Simulation summary

[r2SCAN] FePtP6 [Pn-3], (301) surface, no spin: specific surface energy = 1.62 J m-2
[r2SCAN] rhombohedral Sc3InO6(11-20) slab [R3]: specific surface energy = 1.63 J m-2
[r2SCAN] stannite Cu2HgSiTe4(102) slab [I-42m]: specific surface energy = 0.35 J m-2
[r2SCAN] Ti2GaN [P63/mmc], (10-10) surface: specific surface energy = 1.76 J m-2